Calculated properties

When CH3CH(CH3)CH2CH(CH3)CH3(a) → CH3CH(CH3)CH2C(CH3)CH3(a) + H(a) on the Ru(10-11) facet is calculated with optB88-vdW//rev-vdW-DF2 (remark: not checked against measurements), the reaction energy (each species adsorbed separately) is 0.03 eV.

When the reaction TaCl5 → TaCl4* + Cl* at a full inhibitor layer of (dimethylamino)trimethylsilane (bound by SiMe3(NMe2) → SiC5H14N* + ½ H2; 2.0 per nm²) on Mo(110) (clean surface) (lateral cell area: 1.54 nm²) is calculated with optB88-vdW//r2SCAN+rVV10 (remark: not checked against measurements; the inhibitors move aside, over an unknown barrier), the reaction energy (from the separated reactants to the adsorbed products) is -3.74 eV.